Within transition-state theory on r²SCAN+rVV10, the reaction Si-Si + HCl → Si-Cl + H-Si of one molecule with one Si-Si bond in SiN:H (Si-rich, amorphous, H content 13 at.%, model Si52N56H16) (at one 2.43 Å bond picked for a low transition state, with the attacked Si bonded to 3 N and 1 Si, and the leaving Si to 1 H, 2 N and 1 Si at angles of 106°, 110° and 117° to the bond) (remark: not checked against measurements; the glass is a bond-switching model; may be several orders of magnitude too high; the highest of 2 saddles; the attacked bond doesn't fully break; a higher saddle may lie on the way; no tunnelling or back reaction) is found to have a log10 of the rate constant in s⁻¹ from the pre-reaction complex at 25 °C of -7.4 and a log₁₀ of the pseudo-first-order rate constant per bond in s⁻¹, in equilibrium with gas at 1 bar and 25 °C of -7.8.
the reaction Ru(dmbd)(CO)3* → Ru(CH3C(CH)C(CH2)CH3)(CO)3* + H* on Ru(10-15) precovered with 11.8 H per nm² (1.69 nm² cell, dmbd: 2,3-dimethylbutadiene) was studied in optB88-vdW//rev-vdW-DF2 (remark: the same calculation in rev-vdW-DF2 missed its lab check on clean surfaces' barriers), where its transition-state energy relative to the gas-phase reactant equals -1.50 eV.
aqueous [ZnBr2(H2O)2] (tetrahedral, singlet) was studied in ωB97M-V/SMD//B3LYP-D4 with 12 explicit outer waters (remark: a structure keeps a stray imaginary mode), where its total IAO charge on the outer water molecules equals 0.21 e.
The band of the bend of GeH bonded to three Si (2 modes per cell) at the reacting site after the step PH3(g) → PH2* + H* (at the two atoms of one dimer (bare Si and bare Ge)) on clean, 2×1-reconstructed (001) face of silicon (2.4 nm² cell) was studied in rev-vdW-DF2 (remark: not checked against measurements; the product may have lower forms), where its IR band intensity per simulation cell (electric field along the surface normal) equals 0.1 km/mol.
Within r2SCAN, a substitutional gold impurity at the scandium site (Au_Sc) in ordered Sc0.125Al0.875N (Cm, No. 8) (an ordered alloy) (remark: the spin is unsure) is found to have a number of unpaired electrons per defect of charge +2 of 2, a number of unpaired electrons per defect of charge +1 of 3, a number of unpaired electrons per defect of charge 0 of 2, a number of unpaired electrons per defect of charge -1 of 1, a number of unpaired electrons per defect of charge -2 of 0.0 and an Au site-projected magnetic moment inside the PAW augmentation sphere, defect charge +2 of 0.46 μ_B.
Within r2SCAN, a Ga atom (with a share of the trapped electrons; neighbours O at 1.88, 1.94, 1.96 and 2.03 Å; nearest metal Ga at 2.57 Å; 4.29 Å from the defect) at interstitial H (charge -1; as a hydroxyl; nearest metals Ga at 2.4 Å, In at 2.4 Å, Ga at 2.5 Å, Zn at 2.6 Å and Ga at 2.7 Å) in amorphous In-Ga-Zn-O (In:Ga:Zn = 1:4:1) (remark: such values missed their lab check; a learned potential made the glass; metals trap two of the electrons, and in HSE06 such forms are almost never as stable as charge +1) is found to have a ⁷¹Ga quadrupolar coupling constant C_Q of 10.3 MHz and a η_Q of 0.40.
F bound to the Nb vacancy in Nb2N (niobium subnitride) (P-31m, No. 162) (F next to 3 Nb and 3 N, including the vacancy's formation, F taken from F2 gas, removed Nb referred to the pure element) was studied in RPBE on rescaled r²SCAN geometries (remark: not checked against measurements), where its E_sol (no ZPE) equals 0.17 eV and its solution energy E_sol with r²SCAN ZPE equals 0.21 eV.
Within RPBE on r²SCAN geometries, a substitutional vanadium impurity at the titanium site in TiAl3 (titanium trialuminide) (I4/mmm, No. 139) (rich limits set by the pure elements or spontaneous vacancies, ignoring other compounds) (remark: not checked against measurements) is found to have a heat of solution of bulk vanadium at the Ti-rich limit of 0.47 eV and a heat of solution of bulk vanadium at the Al-rich limit of -1.08 eV.